formula; symmetry; system; theory; remark; result
AgGaSn; I4mm; (001) in-plane biaxial strain of +2%; DFT (LDA); doubtful; mean Fermi velocity 10.93 10⁵ m/s
CuGaO2; I4mm; external pressure of 12 GPa; r2SCAN+D3(BJ); -; mean Fermi velocity 5.588 10⁵ m/s
hcp Pd; -; -; DFT-PBEsol; doubtful; mean Fermi velocity 2.507 10⁵ m/s
Au3Mg; Pm-3m; -; AM05; doubtful; mean Fermi velocity 11.12 10⁵ m/s
SnHfGe2; P-4m2; -; PW91; -; mean Fermi velocity 3.341 10⁵ m/s
HfNbSi2; Cmmm; -; DFT-PBEsol; doubtful; mean Fermi velocity 4.737 10⁵ m/s
N2NbTi; P4/mmm; (110) in-plane biaxial strain of +0.8%; DFT-PBEsol; doubtful; mean Fermi velocity 7.542 10⁵ m/s
TiNbRu2; Fm-3m; -; DFT-r2SCAN; -; "mean Fermi velocity 3.526 10⁵ m/s; shear modulus (Hill average) 82.20 GPa; Young's modulus (Hill average) 221.5 GPa; elastic constant C11 341.3 GPa; elastic constant C12 192.4 GPa; elastic constant C44 87.82 GPa"
NiSc; Pm-3m; (001) in-plane biaxial strain of +1.5%; MS2; -; mean Fermi velocity 6.120 10⁵ m/s
hcp Ag; -; (0001) plane strained biaxially by -3%, remaining dimensions unchanged; DFT (LDA); -; "mean Fermi velocity 13.15 10⁵ m/s; mean in-plane stress, positive in tension -11.53 GPa"
CsCl-type LiAg; Pm-3m; -; AM05; doubtful; mean Fermi velocity 8.894 10⁵ m/s
Ni3Si; Pm-3m; -; revTPSS; -; mean Fermi velocity 1.690 10⁵ m/s
AsIn2N; P3m1; -; revPBE; doubtful; mean Fermi velocity 3.138 10⁵ m/s
CdSnZn2; F-43m; -; DFT-PBE; -; mean Fermi velocity 10.73 10⁵ m/s
INbSb; P3m1; -; PBE+D3(BJ); -; mean Fermi velocity 3.414 10⁵ m/s
MgP2Ru; R3m; same cell size and shape as CdRuP2; DFT-PBEsol; -; mean Fermi velocity 3.332 10⁵ m/s